DFT results

crystal, space group, case, method, remark, result
Bi3Te2Se, P3m1, -1.6% biaxial strain in the (0001) plane, PBE+D3(BJ), -, volume 32 A^3/atom
intermetallic CoAuCu, P3m1, 10 GPa, rSCAN, -, N(E) within ~0.2 eV of E_F 0.575 states/eV per atom; largest atomic spin magnetic moment 1.962 μB
gallium aluminum phosphide (Ga3AlP4), Amm2, -2% equibiaxial strain in (001), PW91, -, electron band mass 0.34 mₑ
chromium thiophosphate (CrPS4), -, "two-dimensional crystal, in-plane ε_xx = ε_yy = -0.5%", GGA-PBE, -, electron affinity (EA) 5.0 eV
hafnium zirconium selenide (HfZr2Se6), -, two-dimensional crystal, GGA-PBEsol, -, mean 2D Young's modulus 65.70 N/m
Pt2Ni2GeSi3, Pm, -, MACE-MPA-0 (machine-learned potential), -, volume 14 A^3/atom
RuPtS4, Cmmm, at 9 GPa, GGA-PBE, -, N(E) within ~0.2 eV of E_F 0.862 states/eV per atom
Mg3SeTe2, P3m1, -0.5% equibiaxial strain in (0001), r2SCAN+D4, -, volume 31 A^3/atom
zirconium ditelluride (ZrTe2), P-3m1, -0.5% equibiaxial strain in (0001), PBE+D3(BJ), -, N(E) within ~0.2 eV of E_F 0.343 states/eV per atom; average v_F 5.508 10⁵ m/s; total energy per atom referenced to zero strain 0.530 meV per atom; avg. in-plane stress (+ = tension) -0.439 GPa
molybdenum rhenium sulfide (MoReS4), -, "two-dimensional crystal, in-plane ε_xx = ε_yy = +3%", GGA-PBE, -, N(E) within ~0.2 eV of E_F 0.576 states/eV per atom; total energy per atom referenced to zero strain 11.48 meV per atom; average in-plane stress (tensile positive) 2.181 N/m
InGa3Se3S, P3m1, -, r2SCAN+rVV10, -, volume 25 A^3/atom
B4P2AsSb, Pmm2, -, GFN1-xTB (tight binding), -, electron band mass 0.48 mₑ
MoCrC2Te2, P2/m, -, r²SCAN, doubtful: it includes the strain energy of another functional's geometry, formation energy from the elements 0.8 eV/atom
alpha-Ta2C, P-3m1, -, GGA-PBE, -, N(E) within ~0.2 eV of E_F 0.235 states/eV per atom; average v_F 4.496 10⁵ m/s
VNbN2, P-6m2, -, optB88-vdW, doubtful, N(E) within ~0.2 eV of E_F 0.148 states/eV per atom
Pb2ZrNbO6, P4mm, -, MACE-MPA-0 (machine-learned potential), -, bulk modulus 107 GPa